Calculated properties

compound & space group & case & theory & result \\
\hline
orthorhombic NaH$_{2}$N & - & +4.5% uniaxial strain along [001], other dimensions held & PBEsol+D3(BJ) & direction-averaged hole mass m$_{h}$ (harmonic mean) 2.734 m_e; energy relative to the unstrained structure 2.000 meV atom⁻¹; uniaxial stress (+ tensile, − compressive) 1.177 GPa \\
ordered AlTa$_{0.5}$Nb$_{0.5}$O$_{4}$ & Cm, No. 8 & - & WC & direction-averaged hole mass m$_{h}$ (harmonic mean) 2.734 m_e; G$_{VRH}$ 78.67 GPa; VRH-averaged elastic modulus E 206.8 GPa; polycrystalline Poisson's ratio ν (Hill average) 0.314; longitudinal wave speed c$_{L}$ in a polycrystal 7.388 km s⁻¹ \\